First-principles data

When ScTi5N6(131) (space group C2/m, monoclinic) is calculated with r2SCAN+rVV10, the specific surface energy is 1.76 J/m². When InSnSb(01-11) (space group P3m1, trigonal) is calculated with RPBE, the specific surface energy is 0.17 J/m². When the (10-11) surface of Zr2Fe3Al (space group P63/mmc) is calculated with DFT (r2SCAN), the specific surface energy is 2.30 J/m². We ran DFT-PBEsol on Hf3Re(013) (space group Immm, orthorhombic) and found that its specific surface energy is 2.17 J/m². When SnGe3Te4(0001) (space group R3m, rhombohedral) is calculated with r2SCAN+rVV10, the specific surface energy is 0.42 J/m². When the (100) surface of rock-salt ScN (space group Fm-3m) is calculated with DFT (r2SCAN), the specific surface energy is 1.36 J/m². When Zn2GeSiN4(101) (space group P21, monoclinic) is calculated with DFT (r2SCAN), the specific surface energy is 1.91 J/m². We ran DFT (r2SCAN) on the (100) surface of Ba2GdTaO6 (space group I4/m) and found that its specific surface energy is 1.14 J/m². We ran DFT (r2SCAN) on Er3Ni7Be2(10-14) (space group R-3m, rhombohedral) (no spin) and found that its specific surface energy is 1.91 J/m². When Zr3TaO(111) (space group Pm-3m, cubic) is calculated with DFT (r2SCAN), the specific surface energy is 2.01 J/m². We ran DFT (r2SCAN) on the (21-30) surface of AgCuGa2O4 (space group P-6m2) and found that its specific surface energy is 1.09 J/m². When Fe5Ge(0001) (space group P-3m1, trigonal) is calculated with DFT (r2SCAN), the specific surface energy is 1.95 J/m².